RPBE//rev-vdW-DF2 gives H abstraction from CH3CH2OH* to give CH2CH2OH* and H* on Ru(0001) bearing 1.3 PhEt per nm² (1.59 nm² cell, PhEt: ethylbenzene) (remark: the clean surface's cell may differ in width) an energy of the transition state less that on the clean surface, both relative to the gas of 0.70 eV.

r2SCAN predicts that Al2O3 in R-3c (corundum-type structure, in uniaxial strain normal to (0001), lateral lattice held) (remark: not checked against measurements; in r2SCAN an instability sets in before the peak) has an ideal strength in uniaxial strain (first peak of the true stress) of 63.4 GPa, an engineering tensile strain at the peak stress of 18 % and a ratio of the ideal strength to the longitudinal modulus of 0.125.

DD-PBE0 on r2SCAN+rVV10 geometries gives TiO2 in the rutile structure ((101) epilayer at 25% of the lattice-matching strain for WO2, SG P1) (remark: not checked against measurements; its symmetry isn't settled) a calculated band gap of 3.05 eV.

r2SCAN+rVV10 with PBEsol's Born charges and ε∞ gives a TiO2/SiO2 superlattice (rutile phase, (100) stacking) (repeated bilayer of 5 and 1 cation planes, free of stress, P2/m structure, ideal rutile basis, constant-strain monodomain values at 0 K) (remark: this method missed its lab check; undoped rutile TiO2 comes out much too soft) a permittivity between fields of ±1 MV/cm (normal to the layers) of 63.7, a polarization induced by 1 MV/cm (normal to the layers) of 5.55 μC/cm² and an energy density stored at 1 MV/cm (normal to the layers) of 2.77 J/cm³.

r2SCAN+rVV10//rev-vdW-DF2 gives *CH3C(O)CHO + *O → *CH3C(O)CO + *OH on Cu(111) (remark: not checked against measurements) a reaction energy (each species adsorbed separately) of 0.07 eV.

r2SCAN+rVV10 predicts that FE KNbO3 (tetragonal, P4mm, (001) orientation) between the Co-terminated faces of two CoAl(001) electrodes shorted together (single-domain NbO2-terminated slab, 17 cation layers thick, CsCl-type CoAl constrained to the slab's in-plane lattice, abrupt contacts) (remark: not checked against measurements) has an out-of-plane strain in the film's middle (relative to the bulk at the same in-plane lattice) of -1.1 % and a mean out-of-plane polar cation-anion offset in the bulk of 0.14 Å.

transition-state theory on rev-vdW-DF2//r2SCAN+rVV10 predicts that the reaction [C4H7O]* + Mo(cht)(CO)3 → [C4H7O]Mo(cht)(CO)2* + CO (Mo(cht)(CO)3 = tricarbonyl(cycloheptatriene)molybdenum) at a full inhibitor layer of butanal (bound by butanal → C4H7O* + ½ H2; 5.6 per nm²), less one molecule per cell, on clean (100)-oriented TiN surface (1.78 nm² slab cell, gas phase at 10 Pa) (remark: not checked against measurements; a spectator ligand has slipped on or left its metal; from a constrained structure, not a true saddle; with estimated vibrations) has a log10 of the reaction probability per collision (250 °C) of -23.3.

r2SCAN+rVV10 predicts that the reaction MoCl5 → MoCl4* + Cl* at a full inhibitor layer of aniline (bound by aniline → C6H6N* + ½ H2; 3.4 per nm²), less one molecule per cell, on bare WC(0001), ending in W (0.88 nm² surface unit cell) (remark: not checked against measurements) has a reaction energy (from the separated reactants to the adsorbed products) of -3.82 eV.

r2SCAN+rVV10 predicts that Mg and Zr co-doped wurtzite Al0.75Sc0.25N (4.17% and 4.17% of cation sites, respectively) (stress-free, Al32Sc12Zr2Mg2N48 SQS supercell, one configuration, monodomain) (remark: not checked against measurements) has a piezoelectric constant e33 of 2.41 C/m², a piezoelectric constant e31 of -0.73 C/m², a piezoelectric constant e15 of -0.29 C/m² and a piezoelectric constant e31,f of a clamped film of -2.14 C/m².

r2SCAN gives Be_In at the In core of the 90° Shockley partial dislocation in indium(III) phosphide in F-43m, cubic (Burgers vector 1/6⟨112⟩, line along ⟨110⟩, glide plane (111), core structure: glide set, with the double-period reconstruction, one defect per 16.7 Å of line) a distance from Be to its nearest atom (in the bulk, charge -1) of 2.26 Å and a Löwdin charge of Be (in the bulk, charge -1) of 1.37 e.

B2GP-PLYP-D3(BJ)//ωB97X-D3(BJ) predicts that the gas-phase dissociative ionization e⁻ + B(NMe3) → B + NMe3⁺ + 2 e⁻ (remark: not checked against measurements) has a thermochemical threshold energy at 0 K of 8.61 eV.

CCSD(T)//ωB97X-D3(BJ) gives the gas-phase ion-pair formation e⁻ + GeMe3(NH2) → GeMe2(NH2)⁺ + CH3⁻ + e⁻ (remark: not checked against measurements) a thermochemical threshold energy at 0 K of 9.27 eV.

ωB97M-V/SMD//B3LYP-D4 predicts that the aqueous cleavage of the Si-O bond of Si(OH)3-OSi(OH)F2 (a cluster model of SiO2) by HF with H3O⁺ (3 further explicit waters, etchant at 1 mol/L, its parts already together, associative path) (remark: this method missed its lab check) has a Gibbs energy barrier at 25 °C (largest rise from the reactants or any minimum reached first) of 58.8 kJ/mol and a log10 of the Eyring rate per bond in s⁻¹ (25 °C, 1 mol/L of preassociated etchant) of 2.5.

r2SCAN predicts that a Co_N center in diniobium nitride in P-31m, trigonal (energetically preferred site among the inequivalent ones) has a Bader charge of Co of -1.57 e, a magnetic moment of Co of 0.0 μB, a relaxation volume of 11.4 Å³ and a shortest Co-Nb distance of 2.34 Å.

ωB97X-D3(BJ) predicts that gaseous SnH(OMe)3⁻ (doublet, anion of: hydridotrimethoxotin) has a Sn-H distance (center to ligand) of 1.745 Å, a shortest Sn-O distance (center to ligand) of 2.028 Å, a longest Sn-O distance (center to ligand) of 2.115 Å, a smallest H-Sn-O angle of 92 degrees, a largest H-Sn-O angle of 105 degrees and a smallest O-Sn-O angle of 92 degrees.

optB88-vdW//r2SCAN+rVV10 gives the reaction SiMe3(OMe) → C4H11OSi* + H* (by C-H scission; SiMe3(OMe) = methoxytrimethylsilane) on bare W(110) (1.13 nm² cell) (remark: r2SCAN+rVV10 missed its lab check on barriers) an activation barrier (from the adsorbed state) of 0.43 eV and a transition-state energy (relative to the separated reactants) of -0.45 eV.

ωB97M-V//r2SCAN+rVV10 gives the reaction O-H* + Hf(MeCp)2Me(OMe) → O-Hf(MeCp)2Me* + MeOH (Hf(MeCp)2Me(OMe) = methoxo(methyl)bis(methylcyclopentadienyl)hafnium) at a full inhibitor layer of butylphosphonic acid (bound by BuPO3H2 + OH* → PC4H10O3* + H2O; 3.4 per nm²), less one molecule per cell, on amorphous SiO2 with 4.1 OH per nm² (1.45 nm² cell) (remark: not checked against measurements; a spectator ligand has slipped on or left its metal; from a constrained structure, not a true saddle; one patch of a glass that a learned potential made; the slab has a lower form) a transition-state energy (relative to the separated reactants) of 0.36 eV, an activation barrier (from the adsorbed state) of 1.36 eV and a shift of the transition-state energy by the inhibitor (inhibited less uninhibited surface, each at its best site) of 1.27 eV.

ωB97M-V/C-PCM//B3LYP-D4 gives the aqueous cleavage of the Ga-O bond of Ga(OH)2(H2O)-OSn(OH)3 (a cluster model of an oxide of In, Ga, Zn or Sn, such as IGZO or ITO) by F⁻ (3 further explicit waters, etchant at 1 mol/L, a path on which the metal first binds the new group) (remark: this method missed its lab check; the metal has fewer neighbors than in many solids, so may react far more easily than its film; the metal may hold too few waters; ωB97M-V's barriers on metals are below measured ones; forms with a further bridge, which can be much lower, were left out) a Gibbs energy barrier at 25 °C (largest rise from the reactants or any minimum reached first) of 24.4 kJ/mol and a log10 of the Eyring rate per bond in s⁻¹ (25 °C, 1 mol/L of etchant) of 8.5.

transition-state theory on ωB97M(2)//PBE0-D3(BJ) gives the gas-phase reaction TiCl3(OMe) → TiHCl3 + HCHO (remark: not checked against measurements; the saddle lies below the separated products) a log10 of the high-pressure rate constant in s⁻¹ (200 °C) of -16.3, a log10 of the high-pressure rate constant in s⁻¹ (300 °C) of -11.0 and a log10 of the high-pressure rate constant in s⁻¹ (400 °C) of -7.2.

HSE06-D3(BJ)//r2SCAN+rVV10 gives the reaction Zr(Me2amd)* + 3 F* → Zr vacancy + ZrF3(Me2amd)(g) (Me2amd = N,N'-dimethylacetamidinate) at a top Zr atom (originally bonded to 6 F) on (-111)-oriented β-ZrF4 surface (surface unit cell of 1.80 nm²) (remark: not checked against measurements) a desorption energy of the etch product of 2.91 eV.

HSE06 gives the C_i-C_i complex in carbon in Fd-3m, cubic (global-minimum configuration found for each charge state) a change in formation energy at a hydrostatic volume change of -1.5% (charge 0) of 843 meV, a change in formation energy at a hydrostatic volume change of +1.5% (charge 0) of -820 meV, a change in formation energy at -2% biaxial strain in the (001) plane in the most favourable orientation (charge 0) of 1301 meV, a change in formation energy at +2% biaxial strain in the (001) plane in the most favourable orientation (charge 0) of -2260 meV, a change in formation energy at -1% strain under uniaxial stress along [110] in the most favourable orientation (charge 0) of 138 meV and a change in formation energy at +1% strain under uniaxial stress along [110] in the most favourable orientation (charge 0) of -628 meV.

CCSD(T)//ωB97X-D3(BJ) predicts that the gas-phase ion-pair formation e⁻ + ZrCpMe2 → ZrMe2⁺ + Cp⁻ + e⁻ (remark: not checked against measurements) has a thermochemical threshold energy at 0 K of 9.11 eV.

LDA on r2SCAN+rVV10 geometries predicts that substitutional F on the O site at the 180° domain wall lying in the (100) plane of tetragonal PbTiO3 (coherently strained on SrTiO3, defect in the +1 charge state at (0, 0.5, 0.5) of the non-polar reference cell, areal defect density on the wall 1/65 Å⁻², flat-wall migration) (remark: not checked against measurements; uncorrected for its images' field, which can attract the wall; may not be converged with the cell's length) has a barrier for the wall to step through the defect (easier direction) of 0.343 eV, a barrier for the wall to step through the defect (harder direction) of 0.401 eV, a highest overall climb for the wall to pass the defect (easier direction) of 0.442 eV and a highest overall climb for the wall to pass the defect (harder direction) of 0.442 eV.

r2SCAN+rVV10 predicts that zinc-blende GaN co-doped with 2.08% Be on the cation sublattice and 2.08% O on the anion sublattice (fully relaxed Ga47BeN47O supercell, one special quasi-random structure) has a mean Bader charge of Ga of 1.66 e, a mean Bader charge of Be of 1.74 e, a mean Bader charge of N of -1.67 e and a mean Bader charge of O of -1.36 e.